Calculated properties

Task: estimate the PET-OMat-S (machine-learned potential) result for SrFeCoSi2 (I-4m2).
Answer: elastic stiffness constant C44 67.42 GPa, Poisson's ratio (Voigt–Reuss–Hill average) 0.170, longitudinal wave velocity of the polycrystalline aggregate 5.527 km/s, vt (polycrystal) 3.486 km/s and Debye characteristic temperature from elastic data 445.0 K

Task: estimate the HSE06 hybrid DFT result for ZrIrCuIn (F-43m).
Answer: elastic stiffness constant C44 74.39 GPa, Poisson's ratio (Voigt–Reuss–Hill average) 0.369, longitudinal wave velocity of the polycrystalline aggregate 4.482 km/s, vt (polycrystal) 2.044 km/s and Debye characteristic temperature from elastic data 267.1 K